Simulation summary

Within DFT-r2SCAN, fcc Al(111) with one adsorbed Al atom per cell (surface area per cell: 111 Å²) is found to have an average Al-Al bond length between deposited atoms and substrate atoms of 2.67 Å.